compound; symmetry; case; method; result
NiPdRh4S8; #216; +2.4% biaxial strain parallel to (001); PET-OMat-S (machine-learned potential); atomic volume 17.2 Å^3/atom
TiTaAl6; #65; -3% biaxial strain parallel to (001); PET-MAD-S 1.6 (machine-learned potential); "E(ε) − E(0) 27.41 meV atom⁻¹; average in-plane stress (σxx + σyy)/2 (tensile > 0) -10.20 GPa"